Calculated properties

Within r2SCAN, InAlP2 (P-4m2) containing 1.4×10²¹ Si atoms/cm³ in place of 12.5% of the In atoms (ordered alloy, periodic array of neutral dopants, at the undoped r2SCAN lattice) (remark: the same calculation in HSE06 missed its lab check) is found to have a change from spin-orbit coupling in the optical effective mass (undoped host with as many electrons in rigid bands) of 1 %.

BAs (F-43m) with Mg on 3.12% of the B sites (1.1×10²¹ cm⁻³) (periodic array of neutral dopants, at the undoped r2SCAN lattice) was studied in r2SCAN (remark: the same calculation in HSE06 missed its lab check), where its change from spin-orbit coupling in the optical effective mass (undoped host with as many holes in rigid bands) equals 10 %.

Within r2SCAN, C-doped BAs (F-43m, 3.12% of As sites substituted, 1.1×10²¹ cm⁻³) (periodic array of neutral dopants, at the undoped r2SCAN lattice) (remark: the same calculation in HSE06 missed its lab check) is found to have a change from spin-orbit coupling in the optical effective mass (undoped host with as many holes in rigid bands) of 10 %.

Within r2SCAN, hexagonal wurtzite CdSe (P6₃mc) containing 4.9×10²⁰ Br per cm³ on Se sites, 2.78% of them (periodic array of neutral dopants, at the undoped r2SCAN+rVV10 lattice) (remark: the same calculation in HSE06 missed its lab check) is found to have a change from spin-orbit coupling in the optical effective mass (undoped host with as many electrons in rigid bands) of 0.0 %.

GaAlAs2:Zn (P-4m2, [Zn] = 6.8×10²⁰ cm⁻³, 6.25% of Al sites) (ordered alloy, periodic array of neutral dopants, at the undoped r2SCAN lattice) was studied in r2SCAN (remark: the same calculation in HSE06 missed its lab check), where its change from spin-orbit coupling in the optical effective mass (undoped host with as many holes in rigid bands) equals 23 %.

Within r2SCAN, SrTiO3 in the cubic Pm-3m structure with 12.5% of the Ti atoms replaced by Sb (2.1×10²¹ cm⁻³) (periodic array of neutral dopants, at the undoped r2SCAN lattice) (remark: the same calculation in HSE06 missed its lab check; forms that distort the whole host were lower) is found to have a change from spin-orbit coupling in the optical effective mass (undoped host with as many electrons in rigid bands) of 0.0 %.